First-principles data

a (110)-oriented Ti2Mo2Ru surface (I4/mmm) (8.7 Å thick film) was studied in HSE12s, where its work function equals 4.53 eV.
Within DFT (r2SCAN), Al substituting for In (next to 8 Ag and 4 In) in Ag5In3 (Cmmm) (1 in 12) is found to have a density of states within about 0.4 eV of the Fermi level of 0.295 states/eV per atom.
Within DFT (r2SCAN), OsRu8As6 (R-3) is found to have a density of states within about 0.4 eV of the Fermi level of 0.651 states/eV per atom and an energy of mixing from Ru3As2 and Os3As2 in the P-3m1 structure of 0.662 meV/atom.
Ba2FeNbO6 (Fm-3m) was studied in hybrid DFT (HSE06) (remark: not the ground state), where its formation energy equals -2.77 eV per atom.
Within r²SCAN+D3(BJ)-ATM, the (100) surface of Ag2Zn8Ga (C2/m) (6.7 Å film) is found to have a calculated band gap of 0.00 eV.
Within hybrid DFT (HSE06), a (0001)-oriented NiCu2 surface (P-3m1) (18.4 Å thick film) is found to have a density of states within about 0.2 eV of the Fermi level of 0.405 states/eV per atom.
The point defect Ti_{i}^0 in TiNbF6 (Fm-3m) (32-atom supercell) was studied in DFT (r2SCAN), where its net spin moment of the cell equals 16 μB and its largest spin moment on one atom equals 1.954 μB.
Within DFT (r2SCAN), La2Cu4GeSbP2 (I212121) is found to have a formation energy of -0.71 eV per atom.
Nb4VN5 (P-6m2) was studied in optB88-vdW, where its density of states within about 0.4 eV of the Fermi level equals 0.187 states/eV per atom.
Within DFT (r2SCAN), a (010)-oriented orthorhombic Ti3Sn surface (15.6 Å thick film) is found to have a surface energy of 1.67 J/m².
a (11-20)-oriented InAl3BAs5 surface (R3m) (3.9 Å thick film) was studied in DFT (r2SCAN), where its mean distance to the nearest neighbour equals 2.294 Å, its distance between the film's outermost nuclei equals 3.003 Å and its shortest distance between two atoms equals 1.983 Å.
Within PBEsol+DMFT, the point defect Sn_{Co}^0 in La5CoSn (P4/mmm) (28-atom supercell) is found to have a largest lasting moment of a d shell in the paramagnet of 0.160 μB and a largest instantaneous moment of a d shell of 1.474 μB.
Within DFT-LDA, the point defect Va_{Mn}^0 in TiV2Mn (Immm) (36-atom supercell) is found to have a density of states within about 0.4 eV of the Fermi level of 1.094 states/eV per atom.
Within r²SCAN+rVV10, a neutral Zr-on-Hf antisite in Co6Hf2ZrSi6 (C2/m) (30-atom cell, from the pure elements) is found to have a formation energy of -0.29 eV.
The point defect Sb_{P} in wurtzite BP (P6_3mc) (1 out of 36) was studied in hybrid DFT (HSE06), where its calculated widest gap near the Fermi level equals 1.629 eV and its calculated gap between filled and empty levels equals 1.629 eV. When undoped BP (adamantine, F-43m) is measured, the band gap is 2.0 eV (300 K).
Within DFT (r2SCAN), the point defect Cu_{Ag} in Ba3MgAg2 (P4/mmm) (1 out of 8) is found to have a lattice constant a of 4.106 Å, a lattice constant c of 12.87 Å, a mean distance from the doped site to its 8 nearest neighbours of 3.489 Å and a change in volume per atom of -0.891 %.
Ga15Al9Se12P2S10 (Cm) (widely separated impurity pair) was studied in PET-OMat-S+D3(BJ) (machine-learned potential), where its interaction energy of the pair (negative for attraction) equals -0.084 eV.
Within HSE12, a (11-20)-oriented InAl2BAs4 surface (R3m) (9.8 Å thick film) is found to have an electron affinity of 4.02 eV.
Within N12, an atomically thin sheet of UB2O6 is found to have an electron affinity of 5.69 eV.
Within hybrid DFT (HSE06), OsTlO3 (R-3) (remark: doubtful: the cells may be in different spin or electronic states, so their differences needn't come from the stated change) is found to have a calculated gap between filled and empty levels of 0.274 eV.
Within DFT (PBEsol), the point defect Ge_{C} (next to 2 Hf, 1 Mo and 3 Zr) in HfZr2MoC4 (P-1) (1 out of 16) is found to have a substitution energy of 2.97 eV.
ordered Mo0.5W1.5O3 (R3) was studied in DFT (PBEsol), where its formation energy equals -1.70 eV per atom.
Within PET-OMat-S (machine-learned potential), FePt2Au (P4/mmm) is found to have a bulk modulus of 166 GPa.
Within hybrid DFT (HSE06), Mg3Zn3S5Se (Cm) is found to have a lattice constant a of 6.836 Å, a lattice constant b of 11.88 Å, a lattice constant c of 6.843 Å, a density of 3.219 g/cm³, a mean distance to the nearest neighbour of 2.387 Å and a β of the conventional cell of 109.3 °.